Simulation summary

Calculations on ZrAg<sub>3</sub>S<sub>4</sub> (P-43m, No. 215) with GGA-PBEsol yield a volume of 26.9 Å³/atom. Calculations on SnAu<sub>2</sub>InBi (P3m1, No. 156) with MACE-MPA-0 (machine-learned potential) (remark: without LO-TO splitting) yield a highest zone-center phonon frequency of 150 cm-1. Calculations on CsRbAg<sub>6</sub>Te<sub>4</sub> (C2/m, No. 12) (+0.8% uniaxial deformation along [001]) with r²SCAN yield a mean electron effective mass of 0.70 m_e. Calculations on Al<sub>2</sub>Ge<sub>2</sub>TeSe (P2/m, No. 10) (same cell size and shape as Al<sub>2</sub>Si<sub>2</sub>TeSe) with r2SCAN0 yield a calculated band gap of 2.23 eV.